Simulation summary

We ran DD-PBE0 on HSE06 geometries on F_O in alpha-aluminum(III) oxide (charge state 0, total spin 1/2, approximate point group C2) (remark: this charge is never the stable one) and found that its net spin on all the Al atoms is 0.50 electrons, its net spin on all the F atoms is 0.17 electrons and its net spin on all the O atoms is 0.33 electrons.

When C on Al's site in wurtzite AlN (space group P63mc) (charge 0, spin 1/2, about Cs symmetry) is calculated with PBEsol on HSE06 geometries, the net spin on all the Al atoms is 0.21 electrons, the net spin on all the C atoms is 0.56 electrons and the net spin on all the N atoms is 0.23 electrons.